Computed values

| Crystal | Symmetry | System | Method | Ionisation energy I at the semilocal level [eV] | Depth of the conduction band minimum below the vacuum level in semilocal DFT [eV] | measured |
|---|---|---|---|---|---|---|
| ZrP₂S₆ | P4₂/m, no. 84 | (100)-oriented surface | r2SCAN+rVV10 | 6.27 | 4.38 | - |
| GaS | R3m, no. 160 | (0001)-oriented surface | r2SCAN+rVV10 | 5.63 | 3.92 | GaS (P63/mmc): ionisation energy 6.5 eV |
| AlGaCdTe₄ | I-4, no. 82 | (103)-oriented surface, against: TiO2 | r2SCAN+rVV10 | 5.65 | 4.41 | - |
| NbO₂Br | P2₁/m, no. 11 | (001)-oriented surface | r2SCAN+rVV10 | 7.40 | 5.44 | - |
| defect chalcopyrite Ga₂HgTe₄ | I-4, no. 82 | (100)-oriented surface, against: TiO2 | r2SCAN+rVV10 | 5.67 | 4.52 | - |
| defect chalcopyrite Al₂ZnTe₄ | - | (100)-oriented surface | r2SCAN+rVV10 | 6.02 | 4.12 | - |
| LiCsO | Cmce, no. 64 | (010)-oriented surface | r2SCAN+rVV10 | 2.45 | -0.44 | - |
| VPbO₃Cl | Pca2₁, no. 29 | (010)-oriented surface | r2SCAN+rVV10 | 7.59 | 5.66 | - |
| CsSb4O6I | P6/mmm | (0001) surface | r2SCAN+rVV10 | 5.92 | 3.15 | - |
| Pb₂GeSiO₆ | P-31c, no. 163 | (0001)-oriented surface, against: CdTe | r2SCAN+rVV10 | 4.78 | 1.86 | - |
| UB₂O₆ | C2/c, no. 15 | (001)-oriented surface | r2SCAN+rVV10 | 8.33 | 5.56 | - |
| HgInGaS4 | I-4 | (100) surface | r2SCAN | 7.09 | 5.31 | - |
| PICl₄ | Pbcm, no. 57 | (010)-oriented surface | r2SCAN+rVV10 | 5.56 | 3.24 | - |
| HgS₂O₇ | C2/c, no. 15 | (010)-oriented surface | r2SCAN+rVV10 | 9.11 | 6.36 | - |
| CaTeO₃ | R-3, no. 148 | (0001)-oriented surface | r2SCAN+rVV10 | 5.23 | 1.49 | - |
| CuSiBS4 | I-4 | (001) surface | r2SCAN+rVV10 | 4.70 | 3.19 | - |